First-principles data

Compound & System & Functional & Remark & Effective CN of Nb atoms & Largest deviation of Nb from its ideal lattice site [Å] & Largest deviation of O from its ideal lattice site [Å] \\
\hline
KNbO3 perovskite & 0% biaxially strained (111) film, Cm structure & r2SCAN+rVV10 & not checked against measurements; functionals give different space groups & 5.4 & 0.18 & 0.01 \\